Within PBE0-D3(BJ), the gas-phase reaction Ir(guan)3 → Ir(guan)2 + guan (guan: N,N'-diisopropyl-2-dimethylamidoguanidinato) is found to have an Ir-L bond length in the reactant (L = leaving ligand, bound through N) of 2.105 Å, a total Wiberg-Mayer bond order to the leaving ligand of 0.90, a total Bader charge of the departing ligand in the reactant complex of -0.43 e and a bond snapping energy (electronic, unrelaxed fragments) of 539 kJ/mol.